Calculated properties

When niobium nickel boride (Nb3NiB7) (#63) is calculated with DFT (r2SCAN), the field gradient Vzz (Ni) is -2.04 ×10²¹ V/m², the field gradient's asymmetry (Ni) is 0.33, the quadrupole coupling size (Ni) is 7.98 MHz and the highest NQR line (Ni) is 4.06 MHz. We ran r2SCAN+rVV10 on thallium silver uranium sulfide (Tl3AgU2S6) (#12) and found that its field gradient Vzz (Ag) is -2.88 ×10²¹ V/m² and its field gradient's asymmetry (Ag) is 0.81. When intermetallic MoCr4Ir (#216) is calculated with DFT (r2SCAN), the field gradient Vzz (Mo) is -0.09 ×10²¹ V/m², the field gradient's asymmetry (Mo) is 0.00, the quadrupole coupling size (Mo) is 0.047 MHz, the highest NQR line (Mo) is 0.014 MHz, the field gradient Vzz (Cr) is -2.07 ×10²¹ V/m² and the field gradient's asymmetry (Cr) is 0.08. We ran r2SCAN+rVV10 on CH8BN (Pnma) and found that its field gradient Vzz (C) is 3.34 ×10²¹ V/m², its field gradient's asymmetry (C) is 0.01, its field gradient Vzz (B) is 1.46 ×10²¹ V/m², its field gradient's asymmetry (B) is 0.11, its quadrupole coupling size (B) is 1.43 MHz and its highest NQR line (B) is 0.718 MHz.